With PET-MAD-S 1.6 (machine-learned potential), we obtain for Hf2V2Si3Ge (space group Pm) a lowest optical phonon frequency at Γ (imaginary shown as negative) of 118.2 1/cm.
With SevenNet-l3i5 (machine-learned potential), we obtain for Hg4ZnSeTe4 (space group I-4) a lowest optical phonon frequency at Γ (imaginary shown as negative) of 21.99 1/cm.
With PBE+D4, we obtain for ordered Mg0.5Zn0.5 (space group No. 187) (ε_biax = +1.5% in the (0001) plane) a lowest optical phonon frequency at Γ (imaginary shown as negative) of 134.2 1/cm.
With LDA, we obtain for PbGe3 (space group No. 63) (keeping the SnGe3 lattice) a lowest optical phonon frequency at Γ (imaginary shown as negative) of 21.41 1/cm.
With GGA-PBEsol, we obtain for Te8Se (space group No. 5) a lowest optical phonon frequency at Γ (imaginary shown as negative) of 30.80 1/cm.
With rVV10, we obtain for WMoSe4 (space group P-6m2) a lowest optical phonon frequency at Γ (imaginary shown as negative) of 22.66 1/cm.
With SevenNet-0 (machine-learned potential), we obtain for ordered Hf0.5Zr0.5O2 (space group No. 65) a lowest optical phonon frequency at Γ (imaginary shown as negative) of 96.10 1/cm.
With PET-OMAD-S+D3(BJ) (machine-learned potential), we obtain for BiSbSe3 (space group No. 160) a lowest optical phonon frequency at Γ (imaginary shown as negative) of 51.99 1/cm.
Calculations on SnO2 (space group No. 152) with LDA yield a lowest optical phonon frequency at Γ (imaginary shown as negative) of 106.3 1/cm, a direction-averaged optical dielectric constant of 4.424 and a directionally averaged long-wavelength refractive index of 2.103. As measured, SnO2 (P42/mnm) has an electronic permittivity of 4.1 (approximate value). As measured, SnO2 (cassiterite, P42/mnm) has a refractive index of 2.029 (single crystal, at 589 nm, mean of the principal indices).
With GGA-PBEsol, we obtain for ordered Sc0.5Ga0.5N (space group No. 123) (keeping the ScAlN2 lattice) a lowest optical phonon frequency at Γ (imaginary shown as negative) of 151.3 1/cm.
Calculations on B2 NiAl (space group Pm-3m) (+3.6% uniaxial strain along [001]) with r²SCAN yield a lowest optical phonon frequency at Γ (imaginary shown as negative) of 300.3 1/cm.
Calculations on ordered W0.5Mo0.5O3 (space group No. 99) (ε_biax = -2.4% in the (001) plane) with GGA-PBE yield a lowest optical phonon frequency at Γ (imaginary shown as negative) of -904.0 1/cm.
Calculations on sphalerite ZnSe (+3% equibiaxial strain in (001), other strain components zero) with Stillinger-Weber (force field) yield a lowest optical phonon frequency at Γ (imaginary shown as negative) of 318.4 1/cm.
With GFN1-xTB (tight binding), we obtain for beta-AgI a lowest optical phonon frequency at Γ (imaginary shown as negative) of 30.31 1/cm.
With SevenNet-0 (machine-learned potential), we obtain for wurtzite GaSb (space group P63mc) (-0.5% uniaxial strain along [11-20]) a lowest optical phonon frequency at Γ (imaginary shown as negative) of 46.79 1/cm.
Calculations on ZrGeTe (space group No. 129) (+2.4% [001] uniaxial strain, lateral dimensions fixed) with PET-OMat-S+D3(BJ) (machine-learned potential) yield a lowest optical phonon frequency at Γ (imaginary shown as negative) of 95.54 1/cm.
Calculations on Co3Ni3Cu2 (space group No. 25) with PET-OMat-S (machine-learned potential) yield a lowest optical phonon frequency at Γ (imaginary shown as negative) of 113.2 1/cm.
Calculations on YAlN2 (space group P3m1) with GGA-PBEsol yield a lowest optical phonon frequency at Γ (imaginary shown as negative) of 169.9 1/cm, a direction-averaged optical dielectric constant of 6.254, a directionally averaged long-wavelength refractive index of 2.501 and a birefringence Δn (n_e − n_o) of -0.135.
Calculations on ordered AlSb0.5As0.5 (space group No. 160) with PET-OMat-S (machine-learned potential) yield a lowest optical phonon frequency at Γ (imaginary shown as negative) of 57.79 1/cm.
Calculations on RuFe3Si4 (space group No. 146) with PET-OMat-S (machine-learned potential) yield a lowest optical phonon frequency at Γ (imaginary shown as negative) of 183.2 1/cm.
With SevenNet-l3i5 (machine-learned potential), we obtain for CdMgV2O7 (space group C2) a lowest optical phonon frequency at Γ (imaginary shown as negative) of 29.42 1/cm.
With optB88-vdW, we obtain for WSSe (space group No. 164) (-0.75% uniaxial deformation along [11-20]) a lowest optical phonon frequency at Γ (imaginary shown as negative) of 22.98 1/cm.
With PET-OMat-S (machine-learned potential), we obtain for HfV3O8 (space group No. 21) a lowest optical phonon frequency at Γ (imaginary shown as negative) of -772.4 1/cm.
With MACE-MPA-0+D3(BJ) (machine-learned potential), we obtain for β-cristobalite SiO2 (space group No. 122) a lowest optical phonon frequency at Γ (imaginary shown as negative) of 146.0 1/cm.
Calculations on In4TeSe2S (space group Cm) with MACE-MPA-0 (machine-learned potential) yield a lowest optical phonon frequency at Γ (imaginary shown as negative) of -35.59 1/cm.
Calculations on TiSi2O6 (space group No. 5) (keeping the Si2GeO6 lattice) with GGA-PBEsol yield a lowest optical phonon frequency at Γ (imaginary shown as negative) of 120.7 1/cm, a direction-averaged optical dielectric constant of 3.072 and a directionally averaged long-wavelength refractive index of 1.753.
With SevenNet-l3i5 (machine-learned potential), we obtain for WVGeSi3 (space group P4mm) a lowest optical phonon frequency at Γ (imaginary shown as negative) of 135.6 1/cm.
With MACE-MPA-0 (machine-learned potential), we obtain for WO3 (space group No. 63) (under +4.5% shear between [001] and [100]) a lowest optical phonon frequency at Γ (imaginary shown as negative) of -59.60 1/cm.
With SevenNet-0 (machine-learned potential), we obtain for Li2GaBC2 (space group No. 187) a lowest optical phonon frequency at Γ (imaginary shown as negative) of -218.2 1/cm.
With SevenNet-l3i5 (machine-learned potential), we obtain for LuScTa2O8 (space group No. 3) a lowest optical phonon frequency at Γ (imaginary shown as negative) of 97.78 1/cm.
With SevenNet-0 (machine-learned potential), we obtain for MgTiO3 (space group No. 12) a lowest optical phonon frequency at Γ (imaginary shown as negative) of 111.5 1/cm.
With GGA-PBE, we obtain for In2GaAlO6 (space group No. 146) a lowest optical phonon frequency at Γ (imaginary shown as negative) of 131.0 1/cm.